DFT results

w-AlN, O substituting for N complexed with Sc substituting for Al, defect charge -1, Cs point symmetry
functional: RPBE at r2SCAN's lattice
average distance between the defect O atom and 2 neighboring Al atoms: 1.782 angstrom